DFT results

According to DFT-HSE06, V_O defect in the interface region of a-Al2O3 on a-SiO2 (5.9 Å into the amorphous SiO2 from interface 1, at a site bonded to 2 Si) (remark: one site in one model; not converged with the cell's size; this method missed its lab check) has a thermodynamic transition level ε(+2/+1) relative to the valence band maximum of amorphous Al2O3 of 2.36 eV, a (+2/+1) charge transition level below the CBM of amorphous Al2O3 of 3.08 eV, a thermodynamic transition level ε(+2/+1) relative to the valence band maximum of amorphous SiO2 of 2.87 eV, a (+2/+1) charge transition level below the CBM of amorphous SiO2 of 4.60 eV, a thermodynamic transition level ε(+1/0) relative to the valence band maximum of amorphous Al2O3 of 2.45 eV and a (+1/0) charge transition level below the CBM of amorphous Al2O3 of 2.99 eV.